DFT results

Formula & Case & Method & Remark & Result \\
\hline
C at the Σ13 (320)[001] symmetric tilt grain boundary in fcc Cu & interstitial, 4.34 solute atoms per nm² & LAK + Landauer transport & the same calculation in r2SCAN missed its lab check on pure metals' clean boundaries; may not be converged & excess specific resistance relative to the clean boundary 0.554 fΩ m²; ASR (area-specific resistance) 0.674 fΩ m²; average reflection probability R 43.9 %; Landauer conductance per unit cross-sectional area 0.6520 ×10¹⁵ S/m² \\
S at the asymmetric 52.2° grain boundary (3 -4 0)/(2 -11 10) (Σ75) in bcc Mo & lowest arrangement found, 5.37 solute atoms per nm² & PBEsol + Landauer transport & the same calculation in r2SCAN missed its lab check on pure metals' clean boundaries; the solute changed the boundary's structure; a lower structure may exist & excess specific resistance relative to the clean boundary 0.239 fΩ m²; ASR (area-specific resistance) 1.14 fΩ m²; ⟨R⟩ for electrons impinging from the (3 $\bar{4}$ 0) grain 58.5 %; ⟨R⟩ for electrons impinging from the (2 $\bar{1}$1 10) grain 57.9 %; Landauer conductance per unit cross-sectional area 0.5083 ×10¹⁵ S/m² \\